DFT results

Ba3In2P4 [C2/m] by HSE06 => computed band gap 0.9 eV
HgZn4S4Se [Imm2], (100) surface, 7.8 Å film by HSE06 => computed band gap 2.5 eV
triclinic Cs4Tl4Te4SeS [P-1] by HSE06 => computed band gap 0.0 eV
hexagonal Sc4SnC2Se (11-20) [P-6m2], thickness t = 3.4 Å by HSE06 (remark: doubtful) => computed band gap 0.7 eV
monoclinic Pb6Se2SBr6 [C2/m] by r2SCANh => computed band gap 2.2 eV
orthorhombic BaAl2Se2Te2 [Cccm] by B1WC => computed band gap 3.0 eV
Ag2GeSiS4 [Pmn21] by LDA => computed band gap 1.6 eV
AgInSeTe [Cc] by sX-LDA => computed band gap 0.8 eV
NbPt6Ni2 [C2/m] by HSE12s => computed band gap 0.0 eV
trigonal Ra2SrPo3 (10-10) [P-3m1], thickness t = 13.1 Å by HISS (remark: doubtful: the cell's symmetry or starting geometry may have kept it from a lower structure) => computed band gap 1.3 eV
orthorhombic Ta2Pt2SiGe [Pmn2_1] by HSE06 => computed band gap 0.0 eV
monoclinic CsGaH2 [P2_1/m] by PBEsol => computed band gap 1.0 eV